Simulation summary

Calculations on Cr on B's site in BN (space group F-43m) (charge +1, 2 unpaired electrons) with PBEsol (remark: from a small supercell, whose images affect the defect strongly) yield a separation between the chromium atom and each of its 4 nearest nitrogen atoms of 1.76 Å and a Cr–N bond-stretching force constant (4 nearest N neighbours) of 24.3 eV/Å².